When the ligand transfer F* + BF2Cl → Cl* + BF3, which hands Cl to a top Hf atom (originally bonded to 6 F) on HfF₄ (100) (1.52 nm² surface cell) is calculated with r2SCAN+rVV10, the qTS(Hf) of the reacting atom (Bader) is 2.87 e, the qTS(F) of the reacting atom (Bader) is -0.85 e, the qTS(B) of the reacting atom (Bader) is 2.48 e and the qTS(Cl) of the reacting atom (Bader) is -0.59 e.